Simulation summary

When CsMoSeO<sub>6</sub> (P312) is calculated with HSE06 hybrid DFT, the near-Fermi-level density of states (DOS, window half-width ≈ 0.2 eV) is 0.133 states/eV per atom.
We ran DFT-LDA on 1T-chromium ditelluride (in the NbTe<sub>2</sub> lattice) and found that its near-Fermi-level density of states (DOS, window half-width ≈ 0.2 eV) is 0.601 states/eV per atom, its mean carrier speed at the Fermi energy is 3.911 10⁵ m/s, its spin polarisation of the electronic states near the Fermi level is 60.06 % and its maximum spin magnetic moment on a single atom is 2.319 Bohr magnetons.
When PdNi<sub>2</sub>In intermetallic (P4/mmm) is calculated with r2SCAN meta-GGA, the near-Fermi-level density of states (DOS, window half-width ≈ 0.2 eV) is 0.742 states/eV per atom, the mean carrier speed at the Fermi energy is 3.056 10⁵ m/s, the spin polarisation of the electronic states near the Fermi level is -66.48 %, the arithmetic mean of the Voigt and Reuss shear moduli is 66.53 GPa, the Hill-averaged Young's modulus is 176.1 GPa and the C11 is 227.8 GPa.
When SbB<sub>3</sub>N<sub>4</sub> (Amm2) is calculated with r2SCAN meta-GGA, the near-Fermi-level density of states (DOS, window half-width ≈ 0.2 eV) is 0.098 states/eV per atom.
When MgZrCo<sub>2</sub> intermetallic (Fm-3m) (+3% biaxial strain parallel to (110)) is calculated with OFR2, the near-Fermi-level density of states (DOS, window half-width ≈ 0.2 eV) is 0.395 states/eV per atom and the mean carrier speed at the Fermi energy is 3.079 10⁵ m/s.
When AlMo<sub>5</sub> intermetallic (Cmmm) (+1.5% biaxial strain parallel to (010)) is calculated with r2SCAN+SOC, the near-Fermi-level density of states (DOS, window half-width ≈ 0.2 eV) is 0.789 states/eV per atom.
We ran GGA-PBEsol on Mg<sub>3</sub>Y<sub>3</sub>PtCuAl (P-6) (remark: doubtful) and found that its near-Fermi-level density of states (DOS, window half-width ≈ 0.2 eV) is 0.822 states/eV per atom.
We ran BLYP on CuCo<sub>3</sub>Al<sub>2</sub> intermetallic (P4/mmm) and found that its near-Fermi-level density of states (DOS, window half-width ≈ 0.2 eV) is 0.896 states/eV per atom, its spin polarisation of the electronic states near the Fermi level is -59.26 % and its maximum spin magnetic moment on a single atom is 0.531 Bohr magnetons.